At the HISS level, Ge2Sn2Se3Te (space group Amm2, #38) shows a hole mass (harmonic mean over directions) of 0.157 m_e.

According to r2SCAN, PdNiF6 (space group R-3, #148) has a net magnetic moment of 0.25 μB/atom. When it is measured, the saturation moment per atom is 0.177 μB (LiSbF6 type, 4.2 K, magnetization vs 1/H).